Calculated properties

Calculations on neutral Si–C bond hydrolysis in Si(NH2)3–CH2SiH3 (SiCN cluster model) in water (associative reaction in pure water with 3 more waters included explicitly) with ωB97M-V/C-PCM//B3LYP-D4 (remark: this method missed its lab check; probably overstates the barrier, as another protonated group would leave first) yield an overall free-energy barrier ΔG‡ (25 °C, largest climb from the reactants or any earlier minimum, even an off-pathway one) of 126.6 kJ/mol and a log₁₀(k_TST/s⁻¹) per bond (pure H₂O, 25 °C) of -9.4. Calculations on the reaction in which HF2⁻, accompanied by NH4⁺, splits the Si–N bond of the silicon nitride model fragment Si(NH2)3-NH2 in an aqueous medium (with 3 extra water molecules treated explicitly, 1 mol L⁻¹ preassembled etchant, via an associative pathway) with PBE0-D3(BJ)/SMD//B3LYP-D4 (remark: this method missed its lab check; ωB97M-V's Si-N barriers are far below those from measured etch rates) yield an effective activation Gibbs energy at 25 °C (maximum rise above the lowest preceding minimum, reactants included) of 26.0 kJ/mol and a log10 of the Eyring rate constant per bond (s⁻¹) at 25 °C and 1 M preassociated etchant of 8.2. With PBE0-D3(BJ)/SMD//B3LYP-D4, we obtain for the aqueous cleavage of the Nb-N bond of NbO(OH)2-NHNbO(OH)2 (a cluster model of the oxidised surface of a nitride of Nb) by F⁻ (3 further explicit waters, etchant at 1 mol/L, a path on which the metal first binds the new group) (remark: this method missed its lab check; the vibrations don't confirm a saddle; the metal has fewer neighbors than in many solids, so may react far more easily than its film; the metal may hold too few waters; ωB97M-V's barriers on metals are below measured ones; forms with a further bridge, which can be much lower, were left out) an effective activation Gibbs energy at 25 °C (maximum rise above the lowest preceding minimum, reactants included) of 43.3 kJ/mol and a log10(k_Eyring/s⁻¹) per bond at 25 °C with 1 mol/L etchant of 5.2. Calculations on H3O⁺-assisted cleavage of the Si–O bond by HF in water for the Si(OSiH3)2(OCH3)-OSiH3 cluster model of SiO2 (with 3 extra water molecules treated explicitly, 1 mol L⁻¹ preassembled etchant, via an associative pathway) with r2SCAN-D4/SMD//B3LYP-D4 (remark: this method missed its lab check) yield an effective activation Gibbs energy at 25 °C (maximum rise above the lowest preceding minimum, reactants included) of 61.8 kJ/mol and a log10 of the Eyring rate constant per bond (s⁻¹) at 25 °C and 1 M preassociated etchant of 2.0.